Simulation summary

Task: estimate the MACE-MPA-0 (machine-learned potential) result for Cr2Nb2Ti3 (C2/m, no. 12).
Answer: volume per atom 16 Å³ per atom